Calculated properties

Compound  Symmetry  Theory  Remark  E_form [eV atom⁻¹]
Ir1 Mg1 Ta1 Zn1  F-43m, no. 216  rVV10  -  -0.30
Si4 Ta1 Zr1  Cm, no. 8  rMS-RPBEl  doubtful: it includes the strain energy of another functional's geometry  -0.02
Ga1 In2 Sb3  I-4m2, no. 119  DFT (PBEsol)  -  -0.08
Hg1 Na2 S2 Se2 Si1  C2, no. 5  r2SCAN meta-GGA  -  -0.85
SrZnS2O8  P-3m1  DFT (PBEsol)  -  -1.88
Cu2Ag3  C2/m  SOGGA  -  0.10
Mo1 N4 Nb2 Ti1  Pmm2, no. 25  HSE06 hybrid DFT  -  -1.17
Ba5 O8 Sr1 Zr1  Immm, no. 71  r2SCAN meta-GGA  -  -3.01
Au1 Ti3 Zn2  P4mm, no. 99  DFT (PBEsol)  -  -0.26
Hf1 Ru1 Ti1 Zn1  I4/mmm, no. 139  HSE06 hybrid DFT  -  -0.53
Ag1 S2 Y1  P3m1, no. 156  RPA@r²SCAN  -  -1.62
NaZn2AlSe3S  Cm  r2SCAN meta-GGA  -  -1.03